First-principles data

WC run on MnFe intermetallic (P4/mmm, tetragonal), (101) slab, film 11.9 angstroms in thickness (remark: doubtful: it includes the strain energy of another functional's geometry) finished: surface energy = 2.9 J m-2
PET-OMAD-S (machine-learned potential) run on CrB-type calcium monosilicide(001) slab, film 3.9 angstroms in thickness finished: surface energy = 0.9 J m-2
LDA run on NaTl-type LiZn(111) slab, film 3.6 angstroms in thickness (remark: doubtful: it includes the strain energy of another functional's geometry) finished: surface energy = 0.7 J m-2
LDA run on Ge2SiC(11-20) slab (P3m1, trigonal), film 5.3 angstroms in thickness finished: surface energy = 1.1 J m-2
rev-vdW-DF2 run on ZnSb2O6 (zinc antimonate) (P42/mnm, tetragonal), (100) slab, film 7.0 angstroms in thickness (remark: doubtful: it includes the strain energy of another functional's geometry) finished: surface energy = 1.2 J m-2
LDA run on Mg3Ru2 (P4132), (001) surface, 7.0 Å film (remark: doubtful: it includes the strain energy of another functional's geometry) finished: surface energy = 1.7 J m-2
PET-OMat-S (machine-learned potential) run on monoclinic lanthanum orthotantalate(001) slab (P21/c, monoclinic), film 3.8 angstroms in thickness finished: surface energy = 0.7 J m-2
rVV10 run on rutile MgF2 (P42/mnm), (001) surface, 10.7 Å film (remark: doubtful: it includes the strain energy of another functional's geometry) finished: surface energy = 1.2 J m-2
PBE run on RuCoGaAl intermetallic (P4mm, tetragonal), (110) slab, film 6.3 angstroms in thickness finished: surface energy = 1.9 J m-2
SevenNet-l3i5+D3(BJ) (machine-learned potential) run on Ca2As (calcium arsenide) (I4/mmm, tetragonal), (100) slab, film 6.9 angstroms in thickness finished: surface energy = 0.6 J m-2
PBE run on YAl2N3 (yttrium aluminum nitride) (P21/m, monoclinic), (100) slab, film 5.6 angstroms in thickness (remark: doubtful: it includes the strain energy of another functional's geometry) finished: surface energy = 2.8 J m-2
PET-OMAD-S (machine-learned potential) run on FeB-type hafnium monosilicide(100) slab, film 10.3 angstroms in thickness finished: surface energy = 2.5 J m-2
PBE+rVV10L run on θ-aluminium oxide(001) slab, film 21.9 angstroms in thickness (remark: doubtful: it includes the strain energy of another functional's geometry) finished: surface energy = 1.7 J m-2; vs measured: Al2O3 (phase not stated): mean surface energy 0.905 J/m² (polycrystal)
PET-OMat-S (machine-learned potential) run on HfCoGa intermetallic (P-62m, hexagonal), (10-10) slab, film 17.9 angstroms in thickness finished: surface energy = 2.0 J m-2
LDA run on herzenbergite (tin(II) sulfide), (110) slab, film 9.5 angstroms in thickness (remark: doubtful: it includes the strain energy of another functional's geometry) finished: surface energy = 0.6 J m-2
AM05 run on rock-salt lead(II) selenide(110) slab, film 11.0 angstroms in thickness (remark: doubtful: it includes the strain energy of another functional's geometry) finished: surface energy = 0.4 J m-2
r2SCAN+D3(BJ)-ATM run on Ga2BSbAs2(11-20) slab (P3m1, trigonal), film 7.8 angstroms in thickness finished: surface energy = 0.9 J m-2
r2SCAN run on LaIrSi3 (lanthanum iridium silicide) (I4mm, tetragonal), (100) slab, film 8.6 angstroms in thickness (remark: doubtful: it includes the strain energy of another functional's geometry) finished: surface energy = 1.3 J m-2
PBEsol run on L12 NbCo3(111) slab (Pm-3m, cubic), film 12.4 angstroms in thickness finished: surface energy = 3.0 J m-2
revPBE run on Mg2CdO3 (magnesium cadmium oxide) (P-3m1, trigonal), (10-10) slab, film 10.6 angstroms in thickness (remark: doubtful: it includes the strain energy of another functional's geometry) finished: surface energy = 2.2 J m-2
SevenNet-0 (machine-learned potential) run on thortveitite-type Mg2As2O7 (C2/m), (110) surface, 10.2 Å film (remark: doubtful: the cells may differ in a second way, such as a distortion that only some of them made, so their differences needn't come from the stated change) finished: surface energy = 0.5 J m-2
RPBE run on Pd (Fm-3m), (111) surface, 6.7 Å film (remark: doubtful: it includes the strain energy of another functional's geometry) finished: surface energy = 1.1 J m-2; vs measured: Pd (fcc, Fm-3m): mean surface energy 2.1 J/m²
PBE run on Fe2CoNi3 intermetallic (C2, monoclinic), (100) slab, film 4.1 angstroms in thickness finished: surface energy = 2.0 J m-2
PBEsol run on ordered Ge0.5Si0.5O2(010) slab (Pc, monoclinic), film 14.1 angstroms in thickness finished: surface energy = 1.5 J m-2